Calculated properties

Compound, System, Functional, Remark, Result
reaction Ru(CH2CHCHCH2)(PhEt)* → Ru(cyclo[C(CHCH3)CHCHCHCHCH])(CH2CHCHCH2)* + H* on Ru(0001) precovered with 1.3 PhEt per nm², "1.59 nm² cell, PhEt: ethylbenzene", harmonic transition-state theory on optB88-vdW//rev-vdW-DF2, "the same calculation in rev-vdW-DF2 missed its lab check on clean surfaces' barriers; may be too fast, as any rise to the separated fragments isn't counted", "log₁₀ of the forward rate constant kf (s⁻¹) at 200 °C 8.9; log₁₀ of the forward rate constant kf (s⁻¹) at 300 °C 9.6; log₁₀ of the forward rate constant kf (s⁻¹) at 400 °C 10.1; log10 γ (reaction probability per gas-phase collision with the surface, no blocking by the layer, 300 °C) 0.0"
reaction Al(CH3)3Cl* + RhCl2* → Al(CH3)2Cl* + Rh(CH3)Cl2* on the Al/Rh-terminated RhAl(110) surface, -, harmonic transition-state theory on optB88-vdW//rev-vdW-DF2, "the same calculation in rev-vdW-DF2 missed its lab check on barriers; a pose with a barely broken bond is lower; the saddle is only one stage's, and another may be higher; DFT didn't follow the whole path", "log10 of the forward rate constant in s⁻¹ at 200 °C, per site at unit coverages 8.3; log10 of the forward rate constant in s⁻¹ at 300 °C, per site at unit coverages 9.3; log10 of the forward rate constant in s⁻¹ at 400 °C, per site at unit coverages 9.9"
the reaction chain-C6* → 2 CCC* on Rh(111), chain-C6: a chain of bare carbon atoms, harmonic transition-state theory on rev-vdW-DF2, this method missed its lab check on barriers; the surface itself rearranges, "log₁₀ of the forward rate constant kf (s⁻¹) at 200 °C -4.5; log₁₀ of the forward rate constant kf (s⁻¹) at 300 °C -1.6; log₁₀ of the forward rate constant kf (s⁻¹) at 400 °C 0.4; log10 of the reverse rate constant in s⁻¹ at 300 °C, per site at unit coverages 1.2"
the reaction Ru(acac)2* + H* → Ru(acac)* + Hacac* on Al-terminated RuAl(100), "Hacac: acetylacetone (enol), acac: acetylacetonate", harmonic transition-state theory on rev-vdW-DF2, "this method missed its lab check on barriers; only an estimate, as no saddle converged", "log10 of the forward rate constant in s⁻¹ at 200 °C, per site at unit coverages -12.9; log10 of the forward rate constant in s⁻¹ at 300 °C, per site at unit coverages -8.4; log10 of the forward rate constant in s⁻¹ at 400 °C, per site at unit coverages -5.3; log10 of the reverse rate constant in s⁻¹ at 300 °C, per site at unit coverages -3.0"
the reaction CNH* → NH* + C* on Mo(321), -, harmonic transition-state theory on optB88-vdW//rev-vdW-DF2, the same calculation in rev-vdW-DF2 missed its lab check on barriers, "log₁₀ of the forward rate constant kf (s⁻¹) at 200 °C 4.9; log₁₀ of the forward rate constant kf (s⁻¹) at 300 °C 6.4; log₁₀ of the forward rate constant kf (s⁻¹) at 400 °C 7.4; log10 of the reverse rate constant in s⁻¹ at 300 °C, per site at unit coverages -0.7"
WOF4 + SiI3 → WOF3 + SiFI3 reaction with all species adsorbed on the Si-terminated (112) surface of the tetragonal phase of WSi2, -, harmonic transition-state theory on rev-vdW-DF2, this method missed its lab check on barriers; further bonds break past the saddle, "log10 of the forward rate constant in s⁻¹ at 200 °C, per site at unit coverages 8.2; log10 of the forward rate constant in s⁻¹ at 300 °C, per site at unit coverages 9.0; log10 of the forward rate constant in s⁻¹ at 400 °C, per site at unit coverages 9.6; log10 of the reverse rate constant in s⁻¹ at 300 °C, per site at unit coverages 1.8"
splitting of surface-bound Si2H6 into 2 surface-bound SiH3 fragments on silicon-terminated CoSi2(111), -, harmonic transition-state theory on rev-vdW-DF2, "this method missed its lab check on barriers; an adsorbed state has a lower form, perhaps behind a barrier", log₁₀ of the forward rate constant kf (s⁻¹) at 200 °C 3.7; log₁₀ of the forward rate constant kf (s⁻¹) at 300 °C 5.0; log₁₀ of the forward rate constant kf (s⁻¹) at 400 °C 6.0
"transfer of the CH3NC(CH3)NCH2 ligand from adsorbed Co(CH3NC(CH3)NCH2) to the Co(0001) surface, giving Co* and CH3NC(CH3)NCH2*", -, harmonic transition-state theory on RPBE//rev-vdW-DF2, -, "log₁₀ of the forward rate constant kf (s⁻¹) at 200 °C 2.8; log₁₀ of the forward rate constant kf (s⁻¹) at 300 °C 4.5; log₁₀ of the forward rate constant kf (s⁻¹) at 400 °C 5.7; log10 of the reverse rate constant in s⁻¹ at 300 °C, per site at unit coverages 9.2"
surface reaction Ta(NH)F5* → TaF5* + NH* on the N termination of ε-phase TaN(10-11), -, harmonic transition-state theory on rev-vdW-DF2, "this method missed its lab check on barriers; the barrier may be far too high, as the path may not begin at the reactant's lowest pose", "log₁₀ of the forward rate constant kf (s⁻¹) at 200 °C 6.2; log₁₀ of the forward rate constant kf (s⁻¹) at 300 °C 7.4; log₁₀ of the forward rate constant kf (s⁻¹) at 400 °C 8.3; log10 of the reverse rate constant in s⁻¹ at 300 °C, per site at unit coverages 1.5"
splitting of surface-bound SiBr2Cl2 into surface-bound SiBr2Cl and one chlorine adatom on the molybdenum/silicon-terminated (110) face of tetragonal MoSi2, -, harmonic transition-state theory on RPBE//rev-vdW-DF2, "the barrier may be too low, as DFT didn't follow the whole path", "log₁₀ of the forward rate constant kf (s⁻¹) at 200 °C 9.0; log₁₀ of the forward rate constant kf (s⁻¹) at 300 °C 9.6; log₁₀ of the forward rate constant kf (s⁻¹) at 400 °C 10.1; log10 of the reverse rate constant in s⁻¹ at 300 °C, per site at unit coverages 4.0; base-10 logarithm of the reactive sticking coefficient at 300 °C -1.1"
CH2CHC* → CHCHC* + H* step on the Si-terminated PtSi(011) slab (axes b < a < c), -, harmonic transition-state theory on r²SCAN+rVV10//rev-vdW-DF2, the same calculation in rev-vdW-DF2 missed its lab check on barriers, "log₁₀ of the forward rate constant kf (s⁻¹) at 200 °C -2.1; log₁₀ of the forward rate constant kf (s⁻¹) at 300 °C 0.5; log₁₀ of the forward rate constant kf (s⁻¹) at 400 °C 2.4; log10 of the reverse rate constant in s⁻¹ at 300 °C, per site at unit coverages 4.5"
the reaction Cu(hfac)2* → Cu(CF3C(O)CC(CF3)O)(hfac)* + H* on Al-terminated θ-CuAl2(001), hfac: hexafluoroacetylacetonate, harmonic transition-state theory on RPBE//rev-vdW-DF2, the surface itself rearranges; it probably has a faster way to split, "log₁₀ of the forward rate constant kf (s⁻¹) at 200 °C -9.8; log₁₀ of the forward rate constant kf (s⁻¹) at 300 °C -5.7; log₁₀ of the forward rate constant kf (s⁻¹) at 400 °C -2.9; log10 of the reverse rate constant in s⁻¹ at 300 °C, per site at unit coverages 1.0; base-10 logarithm of the reactive sticking coefficient at 300 °C 0.0"
dissociation of CH2NH2* into CH2* and NH2* on Mo/N-terminated β-Mo2N(001), -, harmonic transition-state theory on optB88-vdW//rev-vdW-DF2, the same calculation in rev-vdW-DF2 missed its lab check on barriers; the program warned about an electronic state, "log₁₀ of the forward rate constant kf (s⁻¹) at 200 °C 1.7; log₁₀ of the forward rate constant kf (s⁻¹) at 300 °C 3.7; log₁₀ of the forward rate constant kf (s⁻¹) at 400 °C 5.1; log10 of the reverse rate constant in s⁻¹ at 300 °C, per site at unit coverages -2.0"
the reaction W(C2H5)* → W* + C2H5* on W(110), -, harmonic transition-state theory on RPBE//rev-vdW-DF2, -, "log₁₀ of the forward rate constant kf (s⁻¹) at 200 °C 8.1; log₁₀ of the forward rate constant kf (s⁻¹) at 300 °C 8.9; log₁₀ of the forward rate constant kf (s⁻¹) at 400 °C 9.5; log10 of the reverse rate constant in s⁻¹ at 300 °C, per site at unit coverages 8.1"
reaction Ni(acac)* + H* → Ni* + Hacac* on Ni(111), "Hacac: acetylacetone (enol), acac: acetylacetonate", harmonic transition-state theory on r²SCAN+rVV10//rev-vdW-DF2, "the same calculation in rev-vdW-DF2 missed its lab check on barriers; the saddle is only one stage's, and another may be higher; DFT didn't follow the whole path", "log10 of the forward rate constant in s⁻¹ at 200 °C, per site at unit coverages -3.5; log10 of the forward rate constant in s⁻¹ at 300 °C, per site at unit coverages -0.9; log10 of the forward rate constant in s⁻¹ at 400 °C, per site at unit coverages 1.0; log10 of the reverse rate constant in s⁻¹ at 300 °C, per site at unit coverages 9.6"
surface reaction CCH2CH2CCCH2CHC* + O* ⟶ CCH2CH2CCCHCHC* + OH* on the Ir(111) slab, -, harmonic transition-state theory on optB88-vdW//rev-vdW-DF2, the same calculation in rev-vdW-DF2 missed its lab check on barriers; a much lower path may exist, "log10 of the forward rate constant in s⁻¹ at 200 °C, per site at unit coverages -0.8; log10 of the forward rate constant in s⁻¹ at 300 °C, per site at unit coverages 1.7; log10 of the forward rate constant in s⁻¹ at 400 °C, per site at unit coverages 3.5; log10 of the reverse rate constant in s⁻¹ at 300 °C, per site at unit coverages 3.2"
decomposition of surface-bound Nb(CO)2 to surface-bound Nb(CO) and CO on silicon-terminated NbSi2(10-12), -, harmonic transition-state theory on optB88-vdW//rev-vdW-DF2, "the same calculation in rev-vdW-DF2 missed its lab check on barriers; the barrier may be too low, as DFT didn't follow the whole path", log₁₀ of the forward rate constant kf (s⁻¹) at 200 °C 5.6; log₁₀ of the forward rate constant kf (s⁻¹) at 300 °C 6.7; log₁₀ of the forward rate constant kf (s⁻¹) at 400 °C 7.5
IrH(PF3)2(ads) → Ir(PF3)2(ads) + H(ads) on IrAl(110) with mixed Al/Ir termination, -, harmonic transition-state theory on r²SCAN+rVV10//rev-vdW-DF2, the same calculation in rev-vdW-DF2 missed its lab check on barriers, "log₁₀ of the forward rate constant kf (s⁻¹) at 200 °C 12.8; log₁₀ of the forward rate constant kf (s⁻¹) at 300 °C 12.9; log₁₀ of the forward rate constant kf (s⁻¹) at 400 °C 12.9; log10 of the reverse rate constant in s⁻¹ at 300 °C, per site at unit coverages 9.1"
reaction Mo((CH3)3CN)* → Mo(CH3C(CH2)(CH3)N)* + H* on Si-terminated Mo5Si3(110), -, harmonic transition-state theory on r²SCAN+rVV10//rev-vdW-DF2, the same calculation in rev-vdW-DF2 missed its lab check on barriers, "log₁₀ of the forward rate constant kf (s⁻¹) at 200 °C -9.0; log₁₀ of the forward rate constant kf (s⁻¹) at 300 °C -5.2; log₁₀ of the forward rate constant kf (s⁻¹) at 400 °C -2.6; log10 of the reverse rate constant in s⁻¹ at 300 °C, per site at unit coverages -5.6"
the reaction SiH4* → SiH3* + H* on Si-terminated C54-TiSi2(111) precovered with 3.7 N(CH3)2 per nm², 1.36 nm² cell, harmonic transition-state theory on RPBE//rev-vdW-DF2, "an adsorbed state may be short-lived; it may split as it lands; the barrier may be far too high, as the top wasn't joined to the reactant; no saddle, as the path falls straight to the products; the reactant is unbound in this method, so this means little", log₁₀ of the forward rate constant kf (s⁻¹) at 200 °C -1.5; log₁₀ of the forward rate constant kf (s⁻¹) at 300 °C 0.5; log₁₀ of the forward rate constant kf (s⁻¹) at 400 °C 1.9
adsorbed NH3 + adsorbed F → adsorbed NH2 + adsorbed HF on Si-terminated NiSi2(111), -, harmonic transition-state theory on r²SCAN+rVV10//rev-vdW-DF2, the same calculation in rev-vdW-DF2 missed its lab check on barriers; no saddle was found on the path, "log10 of the forward rate constant in s⁻¹ at 200 °C, per site at unit coverages -0.4; log10 of the forward rate constant in s⁻¹ at 300 °C, per site at unit coverages 2.4; log10 of the forward rate constant in s⁻¹ at 400 °C, per site at unit coverages 4.3"
the reaction CH3NCH2* → CH2NCH2* + H* on Al/Co-terminated CoAl(110), -, harmonic transition-state theory on rev-vdW-DF2, this method missed its lab check on barriers, "log₁₀ of the forward rate constant kf (s⁻¹) at 200 °C 5.9; log₁₀ of the forward rate constant kf (s⁻¹) at 300 °C 7.2; log₁₀ of the forward rate constant kf (s⁻¹) at 400 °C 8.1; log10 of the reverse rate constant in s⁻¹ at 300 °C, per site at unit coverages 5.7; base-10 logarithm of the reactive sticking coefficient at 300 °C 0.0"
B–Cl bond scission of BCl* to B* + Cl* over Cu(111), -, harmonic transition-state theory on r²SCAN+rVV10//rev-vdW-DF2, the same calculation in rev-vdW-DF2 missed its lab check on barriers, "log₁₀ of the forward rate constant kf (s⁻¹) at 200 °C -2.8; log₁₀ of the forward rate constant kf (s⁻¹) at 300 °C -0.1; log₁₀ of the forward rate constant kf (s⁻¹) at 400 °C 1.8; log10 of the reverse rate constant in s⁻¹ at 300 °C, per site at unit coverages 6.8"
reaction ZrCl4* + H* → ZrCl3* + HCl* on Si-terminated ZrSi2(021) (axes c < a < b), -, harmonic transition-state theory on r²SCAN+rVV10//rev-vdW-DF2, the same calculation in rev-vdW-DF2 missed its lab check on barriers; the saddle is mainly another motion than the bond's breaking, "log10 of the forward rate constant in s⁻¹ at 200 °C, per site at unit coverages -2.3; log10 of the forward rate constant in s⁻¹ at 300 °C, per site at unit coverages 0.6; log10 of the forward rate constant in s⁻¹ at 400 °C, per site at unit coverages 2.6; log10 of the reverse rate constant in s⁻¹ at 300 °C, per site at unit coverages 11.4"